Computed values

Substitutional Al on the Ge site (site 1 of 2) in LaGe<sub>2</sub>TaO<sub>8</sub> [I-4] (on 1 of 4 sublattice sites) was studied in r2SCAN meta-GGA, where its total magnetization of the cell equals 1 Bohr magnetons and its largest on-site spin moment equals 0.237 Bohr magnetons. Within DFT-LDA, substitutional Pt on the Si site in Zn<sub>2</sub>SiO<sub>4</sub> phase II (on 1 of 4 sublattice sites) is found to have a total magnetization of the cell of 2 Bohr magnetons and a largest on-site spin moment of 0.912 Bohr magnetons. Substitutional Fe on the Ge site in ilmenite-type ZnGeO<sub>3</sub> (on 1 of 8 sublattice sites) was studied in DD-r2SCANH, where its total magnetization of the cell equals 4 Bohr magnetons and its largest on-site spin moment equals 3.832 Bohr magnetons. Substitutional Sb on the S site (site 3 of 3) in HfS<sub>3</sub> [P2<sub>1</sub>/m] (on 1 of 24 sublattice sites) was studied in DFT (PBEsol) (remark: doubtful: the moment doesn't fit the electron count, so bands are partly filled on this k-mesh), where its total magnetization of the cell equals 0.556 Bohr magnetons and its largest on-site spin moment equals 0.234 Bohr magnetons. Within TM, a neutral vacancy on the Sc sublattice in Y<sub>3</sub>ScO<sub>6</sub> [Cmc2<sub>1</sub>] (simulation box of 40 atoms) is found to have a total magnetization of the cell of 3.001 Bohr magnetons and a largest on-site spin moment of 0.589 Bohr magnetons. Within r2SCAN meta-GGA, Pt substituting for Lu in LuVO4 [C2/c] (1 in 4) is found to have a total magnetization of the cell of 1 Bohr magnetons and a largest on-site spin moment of 0.506 Bohr magnetons. Within DFT (PBEsol), substitutional Cu on the Zn site in Cd<sub>2</sub>Zn<sub>2</sub>S<sub>3</sub>Se [Fmm2] (dopant: Cu, 10%) (remark: doubtful: the moment doesn't fit the electron count, so bands are partly filled on this k-mesh) is found to have a total magnetization of the cell of 0.765 Bohr magnetons and a largest on-site spin moment of 0.242 Bohr magnetons. A neutral native O interstitial in AgInGeO<sub>4</sub> [I-4] (simulation box of 28 atoms) was studied in r2SCAN meta-GGA (remark: doubtful: the moment doesn't fit the electron count, so bands are partly filled on this k-mesh), where its total magnetization of the cell equals 0.661 Bohr magnetons and its largest on-site spin moment equals 0.165 Bohr magnetons.